Simulation summary

the reaction of adsorbed RuCl2(CO)3 with adsorbed AlH3 to form adsorbed RuCl(CO)3 and AlH3Cl on Ru(0001) was studied in RPBE//rev-vdW-DF2 (remark: the saddle has no imaginary mode on a rigid slab; the saddle is mainly another motion than the bond's breaking), where its transition-state energy relative to the separately adsorbed reactants equals 0.58 eV. the surface step CH3CH2OH* + Br* → CH3CH2O* + HBr* on the (110) face of molybdenum was studied in RPBE//rev-vdW-DF2, where its transition-state energy relative to the separately adsorbed reactants equals 1.45 eV. Within rev-vdW-DF2, the surface reaction NH3(ads) + F(ads) → NH2(ads) + HF(ads) on N-terminated ε-TaN(10-11) (remark: this method missed its lab check; the saddle has no imaginary mode on a rigid slab; a reactant or product has no intact minimum) is found to have a transition-state energy relative to the separately adsorbed reactants of 2.02 eV. Within optB88-vdW//rev-vdW-DF2, the reaction Rh(hfac)(CO)2* + O* → Rh(hfac)(CO)* + CO2* on Rh(111) (hfac: hexafluoroacetylacetonate) (remark: the same calculation in rev-vdW-DF2 missed its lab check; the saddle is only one stage's, and another may be higher; DFT didn't follow the whole path) is found to have a transition-state energy relative to the separately adsorbed reactants of 1.36 eV. the reaction TiBr4* + SiH3* → TiBr3* + SiH3Br* on Si-terminated C54-TiSi2(111) was studied in rev-vdW-DF2 (remark: this method missed its lab check), where its transition-state energy relative to the separately adsorbed reactants equals 0.40 eV. Within rev-vdW-DF2, the reaction Cu(dmap)2* + H* → Cu(dmap)* + Hdmap* on Cu(111) (Hdmap: 1-dimethylamino-2-propanol, dmap: 1-dimethylamino-2-propoxide) (remark: this method missed its lab check; the saddle is only one stage's, and another may be higher; DFT didn't follow the whole path) is found to have a transition-state energy relative to the separately adsorbed reactants of 0.75 eV. the reaction Ni(CH2CHCH2)2* + H* → Ni(CH2CHCH2)* + CH3CHCH2* on Ni/Si-terminated NiSi(111) was studied in RPBE//rev-vdW-DF2 (remark: a much lower path may exist), where its transition-state energy relative to the separately adsorbed reactants equals 1.68 eV. Within optB88-vdW//rev-vdW-DF2, H2(ads) + F(ads) → HF(ads) + H(ads) on Si/Ti-terminated Ti5Si3(0001) (remark: the same calculation in rev-vdW-DF2 missed its lab check; the program warned about an electronic state; a much lower path may exist) is found to have a transition-state energy relative to the separately adsorbed reactants of 2.83 eV. Within RPBE//rev-vdW-DF2, the reaction AlCl* + H* → Al* + HCl* on Al-terminated γ-TiAl(110) is found to have a transition-state energy relative to the separately adsorbed reactants of 2.63 eV. the Langmuir–Hinshelwood step cyclo[C(CH2)CCHCHCH](a) + O(a) → cyclo[C(CH)CCHCHCH](a) + OH(a) over Pt(111) was studied in RPBE//rev-vdW-DF2, where its transition-state energy relative to the separately adsorbed reactants equals 1.52 eV. Al(C2H5)3Cl* + TiCl3* -> Al(C2H5)2Cl* + Ti(C2H5)Cl3* on Al-terminated Al3Ti (110) was studied in rev-vdW-DF2 (remark: this method missed its lab check), where its transition-state energy relative to the separately adsorbed reactants equals 0.30 eV. Within RPBE//rev-vdW-DF2, the reaction Co(tmeda)Cl2* + Al* → Co(tmeda)Cl* + AlCl* on Al/Co-terminated CoAl(110) (tmeda: tetramethylethylenediamine) (remark: may include the slab's own magnetism; the path may rise further; only an estimate, as no saddle converged; further bonds break past the saddle) is found to have a transition-state energy relative to the separately adsorbed reactants of 0.62 eV.